| Formula | Space group | System | Method | Remark | Barrier to splitting gaseous NH3 by a learned potential, which relaxed the structures [eV] |
|---|---|---|---|---|---|
| Mo6Fe3NiN2 | #4 | (100) surface | PET-MAD, on structures that it relaxed and DFT didn't | on (100), with the saddle 0.88 eV below the gas | 0.00 |